formula, space group, system, method, remark, result
SnSi₄, Cm, "neutral Sn_Si defect (site 4 of 5), 30-site supercell", HISS, -, calculated largest gap near E_F 0.828 eV; calculated energy gap between occupied and unoccupied states 0.828 eV
MoCoNi₂Si₅, I4̄m2, -, GGA-PBEsol, without LO-TO splitting, ω_max(Γ) 411 cm^-1
AgBi₂S₃F(010), P2₁/m, film 7.9 angstroms in thickness, r²SCAN, -, ionization energy 5.35 eV
CaPdCuGa, R3m, "neutral Ca-on-Pd antisite, 32-atom cell", HISS, -, density of states within about 0.4 eV of the Fermi energy 0.355 states/eV per atom